formula & symmetry & case & theory & result \\
\hline
ZrS2O6 & P-3m1 & - & DD-RSH-CAM & calculated bandgap 6.69 eV \\
MgZn3Se4 & P-43m & on the lattice of MgZn3Po4 & r2SCAN & CBM effective mass 0.10 m_0 \\
V6WCr & P4/mmm & - & SevenNet-l3i5 (machine-learned potential) & ΔHf -0.05 eV per atom \\
ZrTi7Au2Ag2 & I4mm & +0.75% biaxial strain in the (001) plane & r2SCAN & strain along the (001) plane normal -1.045 % \\